Crystal & Space group & Case & Theory & Remark & Result \\
\hline
rhombohedral Ir1 Pd3 Yb2 & R$\bar{3}$m & - & r²SCAN & doubtful: two programs disagree under PBEsol & average volume per atom 17.8 A^3/atom \\
hexagonal Mo1 Ni5 & P$\bar{6}$2m & - & GGA-PBEsol & - & lowest optical-branch frequency at the BZ center (negative for an imaginary mode) 151.3 1/cm \\
tetragonal Ce1 Pd1 Sb2 & P4/nmm & - & GGA-PBEsol & doubtful: the average over energy may be far from the value at the Fermi level itself, and can even change the other way & N(E) within ~0.4 eV of E$_{F}$ 1.920 states/eV per atom \\
RuB2 & Pmmn & Pt substituting for Ru, 1 in 8 & GGA-PBEsol & - & substitution energy 1.82 eV \\
Ge1 Rh1 Ti1 & - & (11$\bar{2}$0)-oriented film, about 9 Å thick, orientation given in the ordered crystal's axes, with copper in place of the outermost rhodium & GGA-PBEsol & - & N(E) within ~0.2 eV of E$_{F}$ 0.698 states/eV per atom \\
rhombohedral Co1 Ru1 Si3 V1 & R3m & neutral interstitial H (H$_{i}$), 24-atom supercell, referenced to the pure elements & r2SCAN+SOC & doubtful: it includes the strain energy of another functional's geometry & formation energy E$_{f}$ 0.34 eV \\
V4Ru8Ga3Si & Pmmm & - & r²SCAN & - & formation energy per atom -0.51 eV/atom \\
hexagonal Al3 Hf2 Pd1 & P6$_{3}$/mmc & neutral Pd-on-Al antisite defect (Pd$_{Al}$), 36 atoms per supercell & r²SCAN & - & mean outward NN displacement Δr around the defect -0.004 Å; largest atomic shift in the host crystal 0.098 Å \\
orthorhombic Mo8 Nb3 W1 & Immm & (001) face, 14.2-Å-thick slab & HSEsol & doubtful: it includes the strain energy of another functional's geometry & surface energy γ 4.02 J/m² \\
HfSnGe2O8 & Imm2 & (010) surface, 9.9 Å film & HSE & - & calculated E$_{g}$ 3.51 eV \\
NpPt3 & P63/mmc & neutral Pt vacancy (site 1 of 2), 32-atom cell & GGA-PBEsol & - & N(E) within ~0.4 eV of E$_{F}$ 1.982 states/eV per atom; spin polarization P close to the Fermi level 91.45 %; net spin magnetisation per cell 25.08 μ_B; maximum site-projected spin moment 3.001 μ_B \\
tetragonal Be1 Br4 Cu2 & I$\bar{4}$2m & Te-on-Br substitution (Te$_{Br}$), site fraction 1/20 & GGA-PBEsol & - & substitution energy 1.86 eV \\
tetragonal Al4 Mn3 & I4/mmm & Re-on-Mn substitution (Re$_{Mn}$) (8-fold site), site fraction 1/15 & r²SCAN & doubtful: the cells may be in different spin or electronic states, so their differences needn't come from the stated change & unit cell dimension a 3.087 Å; c-axis length 21.14 Å; average distance from the dopant site to its 8 nearest neighbors 2.630 Å; relative variation of the volume per atom -0.474 % \\
monoclinic Pb8 S1 Se6 Sn2 Te3 & Pm & - & r²SCAN & doubtful: it includes the strain energy of another functional's geometry & formation energy per atom -0.55 eV/atom \\
TiNb5Ge2 & Amm2 & - & HSE & - & N(E) within ~0.4 eV of E$_{F}$ 0.522 states/eV per atom; excess enthalpy over a mechanical mixture of Cmcm Ti$_{3}$Ge and Cmcm Nb$_{3}$Ge 31.45 meV/atom \\
orthorhombic ordered Mg$_{0.5}$Zn$_{0.5}$O & C222 & neutral vacancy on the Mg sublattice (V$_{Mg}$) (site 2 of 2), 24-atom supercell, referenced to the pure elements & MACE-MPA-0 (machine-learned potential) & - & formation energy E$_{f}$ 7.28 eV \\
monoclinic C2 Hf3 N2 Ti1 & C2/m & neutral vacancy on the Hf sublattice (V$_{Hf}$) (site 3 of 4), 48 atoms per supercell & GGA-PBEsol & - & N(E) within ~0.4 eV of E$_{F}$ 0.234 states/eV per atom \\
tetragonal Au4 Sc1 Zn3 & P4/mmm & neutral vacancy on the Zn sublattice (V$_{Zn}$) (site 3 of 3), 32-atom supercell, referenced to the pure elements & r2SCAN+SOC & - & formation energy E$_{f}$ 0.60 eV \\
hexagonal titanium ditelluride & P6$_{3}$mc & 2D sheet, 1L & vdW-DF-cx & doubtful: it includes the strain energy of another functional's geometry & formation energy per atom -0.60 eV/atom \\
cubic Ga1 Mn1 Ru1 Ta1 & F$\bar{4}$3m & (110) face, 6.4-Å-thick slab & HSE & - & calculated E$_{g}$ 0.00 eV \\
Pt3SSe3Te2 & Cm & Bi substituting for Te (site 2 of 2), 1 in 12 & rVV10 & - & N(E) within ~0.4 eV of E$_{F}$ 0.298 states/eV per atom \\
monoclinic Cu3 Mg1 S2 Te2 & C2 & - & GGA-PBEsol & - & average volume per atom 21.2 A^3/atom \\
AuAgS4 & P2/c & neutral Ag vacancy, 24-atom cell & r²SCAN & - & mean outward NN displacement Δr around the defect -0.066 Å; largest atomic shift in the host crystal 0.157 Å \\
NaSO2Br & P21/m & (010) surface, 8.2 Å film & GGA-PBEsol & - & ionisation energy 6.49 eV \\
trigonal Mg5 Pd1 & P31m & Pt-on-Pd substitution (Pt$_{Pd}$), site fraction 1/12 & HSE & - & N(E) within ~0.4 eV of E$_{F}$ 0.331 states/eV per atom \\
monoclinic S1 Se3 Sn3 & P2$_{1}$/m & 2D sheet, number of layers: 2 & optB86b-vdW & - & calculated lowest direct band-gap energy E$_{dir}$ 0.412 eV \\
tetragonal Mo1 Ta3 & P4/nmm & neutral vacancy on the Ta sublattice (V$_{Ta}$) (next to 4 Mo and 10 Ta), 32 atoms per supercell & LDA & - & N(E) within ~0.4 eV of E$_{F}$ 1.118 states/eV per atom \\
tetragonal ordered Zr$_{0.75}$Ti$_{0.25}$N & I4/mmm & (100) face, 6.7-Å-thick slab & LDA & - & WF 2.83 eV \\
triclinic Al1 In2 Se3 & P1 & 2D sheet, 1L & vdW-DF-C09 & doubtful: it includes the strain energy of another functional's geometry & formation energy per atom -0.51 eV/atom \\
monoclinic Au3 Mg1 Zn4 & C2/m & - & GGA-PBEsol & - & average volume per atom 15.5 A^3/atom \\
tetragonal Cd1 S1 Te2 Zn2 & I$\bar{4}$m2 & - & HSE & - & calculated lowest direct band-gap energy E$_{dir}$ 1.698 eV \\
orthorhombic Ba1 Cu2 P4 & Fddd & - & r²SCAN & - & N(E) within ~0.4 eV of E$_{F}$ 0.146 states/eV per atom \\